DFT results

formula  symmetry  functional  result
monoclinic NaTlFeBr$_5$  C2/c  r2SCAN+U+rVV10  Fe-site μ$_{spin}$ magnitude (incl. SOC) 3.89 Bohr magnetons
monoclinic MnVF$_4$  P2$_1$/c  r2SCAN+U  AFM ordering temperature (T$_N$) 31 K; mean-field transition temperature T$_{MF}$ 45 K; Curie–Weiss θ -38 K; total magnon bandwidth W$_{mag}$ 6.0 meV; maximum spin-wave velocity 1.3 km/s; lowest spin-wave speed c$_{min}$ 1.0 km/s